Compound  Space group  Case  Theory  Remark  Result
diamond cubic silicon  -  $\mathrm{Al_{Si}}$-$\mathrm{Zn_{Si}}$ pair, total magnetic moment 1 μB for q = 0 and 0 μB for q = -1  HISS  such values missed their lab check  vertical optical emission energy, conduction band to defect, charge 0 before capture 0.97 eV; E$_{abs}$ for hole photoemission to the valence band from q = 0 (vertical) 0.45 eV
beta-gallium oxide  -  $\mathrm{O_{i}}$, total magnetic moment 1 μB for q = +1 and 0 μB for q = 0  HISS  such values missed their lab check  vertical optical emission energy, conduction band to defect, charge +1 before capture 1.51 eV; vertical defect-to-conduction-band transition energy, initial charge 0 5.09 eV
4H-silicon carbide  -  $\mathrm{Ga_{Si}}$-$\mathrm{v_{Si}}$ pair, Si(h)–Si(h) pair, M = 1 μB (q = 0), M = 2 μB (q = -1), metastable at q = -1  HSE06 hybrid DFT  the same atoms are lower as another defect; may be a broken-symmetry spin state; the spin is unsure; the pair isn't bound at some charges; such energies were too low in their lab check  vertical optical emission energy, conduction band to defect, charge 0 before capture 2.08 eV; vertical defect-to-conduction-band transition energy, initial charge -1 2.68 eV; vertical emission energy for radiative hole capture at charge state -1 0.46 eV; E$_{abs}$ for hole photoemission to the valence band from q = 0 (vertical) 1.06 eV
monoclinic zirconia  -  $\mathrm{Ir_{Zr}}$, total magnetic moment 3 μB for q = +2 and 2 μB for q = +1  HSE06 hybrid DFT  the spin is unsure; the host also self-traps holes; such energies were too low in their lab check  vertical emission energy for radiative hole capture at charge state +1 0.28 eV; E$_{abs}$ for hole photoemission to the valence band from q = +2 (vertical) 1.97 eV
ordered Hf$_{0.5}$Zr$_{0.5}$O$_2$  Pc, No. 7  $\mathrm{v_{O}}$-$\mathrm{H_{i}}$ pair, on the O sublattice with 2 Hf and 1 Zr neighbours, average bond length 2.11 Å, total magnetization 1 μB for q = +2 and 0 μB for q = +1, in a metastable structure at q = +1  r2SCAN meta-GGA  one charge is never the lowest (negative U); the pair isn't bound at some charges; such energies were too low in their lab check  vertical optical emission energy, conduction band to defect, charge +2 before capture 0.38 eV; vertical defect-to-conduction-band transition energy, initial charge +1 2.02 eV
alpha-quartz silica  P3$_2$21, No. 154  $\mathrm{Mg_{Si}}$-$\mathrm{P_{Si}}$ pair, total magnetic moment 1 μB for q = 0 and 0 μB for q = -1  HSE06 hybrid DFT  such energies were too low in their lab check  vertical optical emission energy, conduction band to defect, charge 0 before capture 4.24 eV; vertical defect-to-conduction-band transition energy, initial charge -1 6.50 eV; vertical emission energy for radiative hole capture at charge state -1 1.32 eV; E$_{abs}$ for hole photoemission to the valence band from q = 0 (vertical) 3.59 eV